DFT results

hexagonal Ir2 La3 Mg3 Pd1 [P-62m] | r2SCAN | interband ε<sub>2</sub> at 3 eV: 13 | interband ε<sub>2</sub> at 5 eV: 7.0
hexagonal In2 Pd1 Sc6 [P-62m] | r2SCAN | interband ε<sub>2</sub> at 0.5 eV: 36 | interband ε<sub>2</sub> at 0.75 eV: 29 | interband ε<sub>2</sub> at 1 eV: 31 | interband ε<sub>2</sub> at 1.25 eV: 21 | interband ε<sub>2</sub> at 1.5 eV: 18 | interband ε<sub>2</sub> at 2 eV: 14
Ca4Pt [I41/amd] | r2SCAN | interband ε<sub>2</sub> at 3 eV: 2.0 | interband ε<sub>2</sub> at 5 eV: 3.0
La2Pd3Sn2 [C2/m] | r2SCAN | interband ε<sub>2</sub> at 3 eV: 11 | interband ε<sub>2</sub> at 5 eV: 7.4
orthorhombic Fe3 Ga3 Mn2 [Pmmm] | r2SCAN | interband ε<sub>2</sub> at 3 eV: 12 | interband ε<sub>2</sub> at 5 eV: 8.2
orthorhombic In2 Sc1 Zn1 [Cmcm] | r2SCAN | interband ε<sub>2</sub> at 3 eV: 16 | interband ε<sub>2</sub> at 5 eV: 7.3
hexagonal Cu1 In5 Y3 [P-62m] | r2SCAN | interband ε<sub>2</sub> at 3 eV: 18 | interband ε<sub>2</sub> at 5 eV: 6.6
L10 FeNi [P4/mmm] | r2SCAN | interband ε<sub>2</sub> at 3 eV: 15 | interband ε<sub>2</sub> at 5 eV: 5.1
rhombohedral S1 Sb4 Te2 [R-3m] | r²SCAN+rVV10 | interband ε<sub>2</sub> at 3 eV: 24 | interband ε<sub>2</sub> at 5 eV: 4.4
tetragonal Au1 Na2 [I4/mcm] | r2SCAN | interband ε<sub>2</sub> at 0.5 eV: 4.1 | interband ε<sub>2</sub> at 0.75 eV: 11 | interband ε<sub>2</sub> at 1 eV: 23 | interband ε<sub>2</sub> at 1.25 eV: 13 | interband ε<sub>2</sub> at 1.5 eV: 8.0 | interband ε<sub>2</sub> at 2 eV: 2.6
orthorhombic Pt2 Sc2 Zn1 [Immm] | r2SCAN | interband ε<sub>2</sub> at 0.5 eV: 29 | interband ε<sub>2</sub> at 0.75 eV: 40 | interband ε<sub>2</sub> at 1 eV: 31 | interband ε<sub>2</sub> at 1.25 eV: 20 | interband ε<sub>2</sub> at 1.5 eV: 20 | interband ε<sub>2</sub> at 2 eV: 13
TaNbAu4 [Cmmm] | r2SCAN | interband ε<sub>2</sub> at 3 eV: 10 | interband ε<sub>2</sub> at 5 eV: 10
rhombohedral Pd3 Sb1 Sr2 [R-3m] | r2SCAN | interband ε<sub>2</sub> at 3 eV: 6.4 | interband ε<sub>2</sub> at 5 eV: 5.5
monoclinic Ga2 Pd8 Sb1 [C2/m] | r2SCAN | interband ε<sub>2</sub> at 3 eV: 10 | interband ε<sub>2</sub> at 5 eV: 6.4
orthorhombic Pd4 Sc4 Y3 [Immm] | r2SCAN | interband ε<sub>2</sub> at 3 eV: 8.4 | interband ε<sub>2</sub> at 5 eV: 8.7
MgGaSn [I4mm] | r2SCAN | interband ε<sub>2</sub> at 0.5 eV: 71 | interband ε<sub>2</sub> at 0.75 eV: 49 | interband ε<sub>2</sub> at 1 eV: 40 | interband ε<sub>2</sub> at 1.25 eV: 30 | interband ε<sub>2</sub> at 1.5 eV: 43 | interband ε<sub>2</sub> at 2 eV: 28
orthorhombic Al2 Fe1 [Cmcm] | r2SCAN | interband ε<sub>2</sub> at 3 eV: 17 | interband ε<sub>2</sub> at 5 eV: 17
trigonal Al2 Hf1 Mg1 Pt2 [P-3m1] | r2SCAN | interband ε<sub>2</sub> at 3 eV: 11 | interband ε<sub>2</sub> at 5 eV: 8.7
LuRhGe [Pnma] | r2SCAN | interband ε<sub>2</sub> at 3 eV: 13 | interband ε<sub>2</sub> at 5 eV: 7.9
orthorhombic B4 Nb1 Ni2 [Immm] | r2SCAN | interband ε<sub>2</sub> at 0.5 eV: 28 | interband ε<sub>2</sub> at 0.75 eV: 23 | interband ε<sub>2</sub> at 1 eV: 22 | interband ε<sub>2</sub> at 1.25 eV: 25 | interband ε<sub>2</sub> at 1.5 eV: 26 | interband ε<sub>2</sub> at 2 eV: 20
tetragonal Bi3 La2 Sn1 Zn1 [P-4m2] | r²SCAN+rVV10 | interband ε<sub>2</sub> at 3 eV: 17 | interband ε<sub>2</sub> at 5 eV: 7.5
tetragonal Al3 Au4 Cu4 [I4/mmm] | r2SCAN | interband ε<sub>2</sub> at 3 eV: 9.8 | interband ε<sub>2</sub> at 5 eV: 5.7
Ag4Au2In3 [P-1] | r2SCAN | interband ε<sub>2</sub> at 0.5 eV: 86 | interband ε<sub>2</sub> at 0.75 eV: 54 | interband ε<sub>2</sub> at 1 eV: 40 | interband ε<sub>2</sub> at 1.25 eV: 28 | interband ε<sub>2</sub> at 1.5 eV: 23 | interband ε<sub>2</sub> at 2 eV: 16
orthorhombic In1 Pd1 Pt2 Sn2 Y3 [Amm2] | r2SCAN | interband ε<sub>2</sub> at 0.5 eV: 13 | interband ε<sub>2</sub> at 0.75 eV: 11 | interband ε<sub>2</sub> at 1 eV: 21 | interband ε<sub>2</sub> at 1.25 eV: 29 | interband ε<sub>2</sub> at 1.5 eV: 26 | interband ε<sub>2</sub> at 2 eV: 20